tetragonal titanium aluminide (P4/mmm), L1_0 structure, equibiaxial tension in the (100) plane, stress-free along the normal; r2SCAN (remark: run without spin, though a magnetic state lies lower at the highest stress); d(Ti–Al) of the most stretched bond at biaxial strain ε = 0% 2.842 Å; d(Ti–Al) of the most stretched bond at biaxial strain ε = 0.8% 2.865 Å; d(Ti–Al) of the most stretched bond at biaxial strain ε = 2% 2.899 Å; d(Ti–Al) of the most stretched bond at biaxial strain ε = 4% 2.955 Å; d(Ti–Al) of the most stretched bond at biaxial strain ε = 6% 3.012 Å; d(Ti–Al) of the most stretched bond at biaxial strain ε = 8% 3.069 Å